Calculations on the reaction Mo(PhEt)2 → C16H19Mo* + H* (by C-H scission; Mo(PhEt)2 = bis(ethylbenzene)molybdenum) at a full inhibitor layer of butanethiol (bound by BuSH → C4H9S* + ½ H2; 6.1 per nm²), less one molecule per cell, on clean W(110) surface (1.48 nm² cell) with r²SCAN+rVV10 (remark: not checked against measurements; a structure isn't fully relaxed; an unconfirmed saddle; the reference layer relaxed to a lower form) yield a transition-state energy (relative to the separated reactants) of 1.06 eV and a shift of the transition-state energy by the inhibitor (inhibited less uninhibited surface, each at its best site) of 4.96 eV.

With r²SCAN+rVV10, we obtain for the reaction AlH3(NMe3) → AlH3* + NMe3 (AlH3(NMe3) = trihydrido(trimethylamine)aluminium) on amorphous SiO₂ film surface with an areal OH density of 4.1/nm² (1.45 nm² cell) (remark: one patch of a glass that a learned potential made; the saddle may be that of another motion; the slab has a lower form) a Al-O distance at the transition state (a bond that the reaction forms) of 1.98 Å, a Al-N distance at the transition state (a bond that the reaction breaks) of 3.65 Å and a lower bound on the transition state's imaginary frequency of 59 cm-1.

With r²SCAN+rVV10, we obtain for the reaction [C4H9S]* + HfCp(OMe)3 → OMe* + [C4H9S]Hf(C5H5)(OMe)2 (HfCp(OMe)3 = (cyclopentadienyl)trimethoxohafnium) at a full inhibitor layer of butanethiol (bound by BuSH + OH* → C4H9S* + H2O; 3.3 per nm²), less one molecule per cell, on amorphous HfO2 with 6.7 OH per nm² (1.19 nm² cell) (remark: not checked against measurements; one patch of a glass that a learned potential made) a reaction energy (from the separated reactants to the separated products) of 1.22 eV.

Calculations on MoO2Cl2 adsorbed on Si₀.₅Ge₀.₅(100) with Si–Ge dimers each carrying OH on the Si and H on the Ge, the OH alternating sides along the row (1.22 nm² cell) with r²SCAN+rVV10 (remark: a lower, reacted state exists; one random arrangement of the alloy) yield a change in the cell's dipole moment on adsorption (positive if its positive end points outward) of -0.31 e Å, a zero-point correction to the adsorption energy of 0.05 eV and a harmonic entropy of adsorption (250 °C, 1 bar) of -185 J/(mol K).

With r²SCAN+rVV10, we obtain for the reaction C2H2N3* + H2O → triazole + OH* at a full inhibitor layer of 1,2,4-triazole (bound by triazole + NH2* → C2H2N3* + NH3; 3.4 per nm²) on a-Si₃N₄ slab terminated by NH₂ (4.3 nm⁻²) and NH (4.3 nm⁻²) (1.16 nm² cell) (remark: its edge-sharing tetrahedra may be unusually reactive; one patch of a glass that a learned potential made; the slab has a lower form) a length of the new H-N bond in the product of 1.02 Å and a length of the new O-Si bond in the product of 1.65 Å.

Calculations on the reaction Ru(cymene)(chd) → Ru(cymene)* + chd* (Ru(cymene)(chd) = (1,3-cyclohexadiene)(p-cymene)ruthenium) at a full inhibitor layer of acetic acid (bound by AcOH → C2H3O2* + ½ H2; 5.6 per nm²) on pristine TiN(100) (1.78 nm² cell) with rev-vdW-DF2//r²SCAN+rVV10 (remark: not checked against measurements; a surface atom is drawn up, over an unknown barrier; from a constrained structure, not a true saddle; its electronic state is in doubt; the inhibitors move aside, over an unknown barrier) yield a transition-state energy (relative to the separated reactants) of 6.41 eV and an activation barrier (from the adsorbed state) of 6.91 eV.

Calculations on the reaction [C3H7O]* + HfCl4 → Cl* + [C3H7O]HfCl3 at a full inhibitor layer of isopropanol (bound by iPrOH → C3H7O* + ½ H2; 3.4 per nm²) on clean Cu(111) surface (1.48 nm² cell, gas at 10 Pa) with transition-state theory on r²SCAN+rVV10 (remark: not checked against measurements; an upper limit; with estimated vibrations) yield a log10 of the net rate per site in s⁻¹, ignoring competing reactions (150 °C) of 4.2, a log10 of the net rate per site in s⁻¹, ignoring competing reactions (250 °C) of 4.1 and a log10 of the net rate per site in s⁻¹, ignoring competing reactions (350 °C) of 4.1.

Calculations on the reaction CHO2* + H2 → HCOOH + H* at a full inhibitor layer of HCOOH (bound by HCOOH → CHO2* + ½ H2; 7.2 per nm²) on bare Mo(110) (1.54 nm² cell, gas at 10 Pa) with transition-state theory on r²SCAN+rVV10 (remark: this method missed its lab check on layers' densities and losses; a lower path may exist; the saddle may be that of another motion) yield a Arrhenius activation energy of the reaction from the adsorbed state (250 °C) of 1.50 eV, a log10 of the prefactor of the reaction from the adsorbed state in s⁻¹ (250 °C) of 11.3, a log10 of the rate constant of the reaction from the adsorbed state in s⁻¹ (250 °C) of -3.1, a log10 of the reverse rate constant in s⁻¹ (250 °C) of 4.5 and a log10 of the reaction probability per collision (250 °C) of -16.2.

With RPBE//r²SCAN+rVV10, we obtain for the reaction Hf(NMe2)4 → Hf(NMe2)3* + NMe2* (Hf(NMe2)4 = tetrakis(dimethylamido)hafnium) on Ru(0001), with a full layer of H in fcc hollows (1.01 nm² cell) (remark: r2SCAN+rVV10 missed its lab check on barriers; from a constrained structure, not a true saddle) an activation barrier (from the adsorbed state) of 1.25 eV and a transition-state energy (relative to the separated reactants) of 2.56 eV.

Calculations on the reaction Ru(EtCp)* + H2 → RuH* + EtCpH on amorphous MoO3 with 4.1 OH per nm² (a model of molybdenum's native oxide), carrying the product of O-H* + Ru(EtCp)(NC4H4) → O-Ru(EtCp)* + pyrrole (1.46 nm² cell, gas at 10 Pa) with transition-state theory on rev-vdW-DF2//r²SCAN+rVV10 (remark: not checked against measurements; from a constrained structure, not a true saddle; its electronic state is in doubt; one patch of a glass that a learned potential made; the precursor's own reaction is doubtful; with estimated vibrations) yield a log10 of the net rate per site in s⁻¹, ignoring competing reactions (150 °C) of -21.4, a log10 of the net rate per site in s⁻¹, ignoring competing reactions (250 °C) of -15.8, a log10 of the net rate per site in s⁻¹, ignoring competing reactions (350 °C) of -11.9 and a log10 of the net rate per site in s⁻¹, ignoring competing reactions (450 °C) of -9.2.

With ωB97M-V//r²SCAN+rVV10, we obtain for the reaction HfCl4 → HfCl3* + Cl* at a full inhibitor layer of aniline (bound by aniline + OH* → C6H6N* + H2O; 3.3 per nm²) on hydroxylated h-La₂O₃(0001) with 10.0 OH nm⁻² (1.20 nm² cell) (remark: not checked against measurements; from a constrained structure, not a true saddle; other bonds change too; the slab has a lower form; the surface has many forms, and lower ones may exist; the top may be a constrained point on the way into the layer) a transition-state energy (relative to the separated reactants) of -0.02 eV and a shift of the transition-state energy by the inhibitor (inhibited less uninhibited surface, each at its best site) of 3.25 eV.

With transition-state theory on r²SCAN+rVV10, we obtain for the reaction Si3H8 → SiH(SiH3)2* + H* (opening one of the surface's Si-Si bonds) on H-terminated Si(110) (one H per top-layer Si atom) (1.25 nm² cell, gas at 10 Pa) (remark: this method missed its lab check on sticking probabilities; with estimated vibrations) a log10 of the prefactor of the reaction from the adsorbed state in s⁻¹ (250 °C) of 11.9 and a log10 of the rate constant of the reaction from the adsorbed state in s⁻¹ (250 °C) of -11.4.

With transition-state theory on HSE06-D3(BJ)//r²SCAN+rVV10, we obtain for bis(cyclopentadienyl)dihydridomolybdenum adsorbed on amorphous Ta₂O₅ film surface with an areal OH density of 4.7/nm² (1.27 nm² cell) (remark: not checked against measurements; one patch of a glass that a learned potential made; the slab has a lower form) a Arrhenius activation energy of molecular desorption (250 °C) of 1.48 eV, a log10 of the rate constant of molecular desorption in s⁻¹ (150 °C) of 0.1, a log10 of the rate constant of molecular desorption in s⁻¹ (250 °C) of 3.5, a log10 of the rate constant of molecular desorption in s⁻¹ (350 °C) of 5.7 and a log10 of the rate constant of molecular desorption in s⁻¹ (450 °C) of 7.4.

Calculations on the reaction O-H* + Mo(PhEt)2 → O-Mo(PhEt)(PhEt·H)* (Mo(PhEt)2 = bis(ethylbenzene)molybdenum) on fully OH-covered 4H-SiC(0001) with one OH on each top Si site (0.98 nm² cell, gas at 10 Pa) with transition-state theory on rev-vdW-DF2//r²SCAN+rVV10 (remark: this method missed its lab check on sticking probabilities; a lower path may exist; an electron probably moves on adsorption; crowded by its periodic images; on the hexagonally stacked one of this polytype's two terraces; the path runs on past a lower product; the product can fall back, so it assumes a further step that takes 1 s; with estimated vibrations) yield a log10 of the net rate per site in s⁻¹, ignoring competing reactions (150 °C) of -30.8, a log10 of the net rate per site in s⁻¹, ignoring competing reactions (250 °C) of -27.6, a log10 of the net rate per site in s⁻¹, ignoring competing reactions (350 °C) of -25.4 and a log10 of the net rate per site in s⁻¹, ignoring competing reactions (450 °C) of -23.8.

With transition-state theory on rev-vdW-DF2//r²SCAN+rVV10, we obtain for the reaction HfCl4 → HfCl3* + Cl* at a full inhibitor layer of butanethiol (bound by BuSH + OH* → C4H9S* + H2O; 5.5 per nm²), less one molecule per cell, on hydroxylated wurtzite ZnO(0001) (5.6 bridging OH/nm²) (1.44 nm² cell, gas at 10 Pa) (remark: not checked against measurements; from a constrained structure, not a true saddle; the polar slab has an unscreened field; the top may be a constrained point on the way into the layer; the top of the way in, as none of the reaction's own was located; with estimated vibrations) a log10 of the rate constant of the reaction from the adsorbed state in s⁻¹ (250 °C) of 2.3.

With r²SCAN+rVV10, we obtain for the reaction O-H* + CoCp2 → O-Co(C5H5)* + CpH (CoCp2 = bis(cyclopentadienyl)cobalt) on model Ru native oxide: disordered RuO₂ overlayer on Ru(0001), 3.8 OH per nm² (1.57 nm² cell) (remark: not checked against measurements; one patch of a glass that a learned potential made) a reaction energy (from the separated reactants to the adsorbed products) of -0.31 eV, a reaction energy (from the separated reactants to the separated products) of 0.91 eV, a reaction energy (from the separated reactants to the separated products, with the surface annealed) of 0.09 eV and a desorption energy of the gaseous product of 1.22 eV.